Simulation summary

Within SevenNet-0 (machine-learned potential), the (001) CaAs₂ surface (space group Pnma) (15.5 Å film) is found to have a specific surface energy of 0.51 J m-2.
the (0001) Zn₄CuAu₂ surface (space group R3̄m) (20.4 Å film) was studied in HSE06 hybrid DFT (remark: doubtful), where its work function Φ equals 4.13 eV.
Neutral Se on the Ga site (SeGa) (site 6 of 7) in AlGa₇Se₈ (space group P3m1) (48-atom cell) was studied in DFT-LDA (remark: doubtful: the moment doesn't fit the electron count, so bands are partly filled on this k-mesh), where its cell spin magnetic moment equals 0.854 μ_B and its maximum atom-resolved spin moment equals 0.362 μ_B.
Within r2SCAN+SOC, the (101) IrRu₂Si₃ surface (space group P4/mmm) (11.2 Å film) is found to have a work function Φ of 4.71 eV.
Within r2SCAN meta-GGA, In incorporated on the Si sublattice (InSi) in Fe₃Si (space group Fm3̄m) (1 in 8) is found to have a N(E) within ~0.4 eV of E_F of 0.762 states/eV per atom, a spin polarisation near the Fermi level of -46.38 % and a maximum atom-resolved spin moment of 2.687 μ_B.
the (010) Cd₃LiCsO₄ surface (space group Cm) (3.7 Å film) was studied in HSE06 hybrid DFT, where its ionization potential (IP) equals 4.05 eV.
VAg₂BaSe₃S (space group P1) was studied in r2SCAN meta-GGA, where its net magnetization equals 0.13 Bohr magnetons per atom.
Within r2SCAN+D3(BJ), the (010) AlTi₂ surface (space group Pnma) (9.0 Å film) is found to have a work function Φ of 4.43 eV.
A neutral O vacancy (site 3 of 8) in SrUSe2O8 (space group P-1) (24-atom cell) was studied in HSE06 hybrid DFT (remark: doubtful), where its calculated maximum bandgap in the neighbourhood of the Fermi energy equals 2.211 eV.
Within DFT-LDA, the (112̄0) Be₂LiNaAs₂ surface (space group P3̄m1) (5.7 Å film) is found to have an electron affinity χ of 3.63 eV.
Zn₆Cu₅Pt (space group Immm) was studied in SG4 (remark: doubtful: it includes the strain energy of another functional's geometry), where its formation enthalpy equals -0.18 eV atom⁻¹.
Within HSE06 hybrid DFT, a (001)-oriented film of PtIr (about 8 Å thick, with Rh for the outermost Ir) is found to have a work function Φ of 5.37 eV.
Within r2SCAN meta-GGA, HgZn₂MgSTe₃ (space group Amm2) is found to have a bulk modulus B_0 of 47 GPa.
Within r2SCAN meta-GGA, a neutral missing Cr atom (VCr) (14-fold site) in RhCr₈ (space group I4/mmm) (27-atom cell, Rh-rich) is found to have a defect formation enthalpy ΔH_f of 2.78 eV.
A neutral Al interstitial in Ca2Zn4AlGe3 (space group P-4m2) (40-atom cell, from the pure elements) was studied in BEEF-vdW (remark: doubtful: it includes the strain energy of another functional's geometry), where its defect formation enthalpy ΔH_f equals 3.10 eV.
the (110) CuNi₂Mo surface (space group P4/mmm) (3.7 Å film) was studied in DFT-LDA, where its calculated VBM–CBM gap equals 0.00 eV.